Simulation summary

| Crystal | System | Functional | Quadrupole coupling eQVzz/h of ²⁵Mg [MHz] | Net spin on the atom (in its Voronoi cell) [electrons] |
|---|---|---|---|---|
| rocksalt MgO | magnesium–oxygen divacancy, charge +1, spin 1/2, about C4v symmetry, nucleus: Mg with 6 O at 2.06 to 2.15 Å, 2.15 Å from the atom with the most spin, mean of 4 alike | DD-PBE0 on HSE06 geometries | 3.75 | -0.005 |